Compound; Space group; Method; Remark; Maximum imaginary frequency in the phonon spectrum (given as negative) [cm^-1]; Maximum phonon wavenumber [cm^-1]
Ag2YSbS4; P2/m, #10; r2SCAN; has imaginary modes; -111; 290
vanadium dioxide (VO2); C2/m, #12; r2SCAN+U; has imaginary modes; -562; 869